Calculated properties

Q: What does RPBE give for BaPbTi2O6 [P4/mmm] (at the lattice parameters of SrPbTi2O6)?
A: The computed E_gap is 1.39 eV.

Q: What does PET-OMat-S (machine-learned potential) give for LiVOS [P3m1] (remark: doubtful: it relaxed to a cell whose proportions differ from the given one's by over 8%; without LO-TO splitting)?
A: The ω_max(Γ) is 486 cm^-1.